DFT results

r2SCAN+rVV10 with HSE06 band edges run on orthorhombic LaScO3(100) on a cubic Si(110) substrate finished: valence-band offset (film minus the substrate) = -3.38 eV, conduction-band offset (film minus the substrate) = 1.35 eV [expt.: the interface of Si with LaScO3 (amorphous): valence band offset = 2.5 eV (Si's edge is the higher, film, internal photoemission and photoconductivity), conduction band offset = 2 eV (LaScO3's edge is the higher, film, internal photoemission and photoconductivity)]
r2SCAN+rVV10 with HSE06 band edges run on tetragonal CoF2(100) on a tetragonal CdZnTe2(100) [zincblende (110)] substrate finished: valence-band offset (film minus the substrate) = -1.91 eV, conduction-band offset (film minus the substrate) = 1.52 eV
r2SCAN+rVV10 with HSE06 band edges run on cubic CaO(100) on a tetragonal Si3Ge(110) [diamond structure (100)] substrate finished: valence-band offset (film minus the substrate) = -3.66 eV, conduction-band offset (film minus the substrate) = 0.825 eV
r2SCAN+rVV10 with HSE06 band edges run on rhombohedral TlSbTe2(10-14) on a cubic CsPbCl3(100) substrate, lattice match 2 finished: valence-band offset (film minus the substrate) = 0.898 eV, conduction-band offset (film minus the substrate) = -0.543 eV